At the HSE06 level, SrNiSn2Ge (strontium nickel tin germanide) (No. 107) shows an elastic stiffness coefficient c33 of 119.2 GPa, an elastic stiffness coefficient c44 of 38.35 GPa, a polycrystalline Poisson's ratio ν (Hill average) of 0.266, a polycrystalline longitudinal sound velocity of 4.242 km s⁻¹, a v_t (polycrystal) of 2.395 km s⁻¹ and a Debye characteristic temperature from elastic data of 281.1 K.
According to r2SCAN+rVV10, InSnCrF6 (indium tin chromium fluoride) (No. 143) (remark: doubtful) has an elastic stiffness coefficient c33 of 19.70 GPa, an elastic stiffness coefficient c44 of 16.27 GPa, a largest atomic spin magnetic moment of 2.530 μB and a polycrystalline Poisson's ratio ν (Hill average) of 0.268.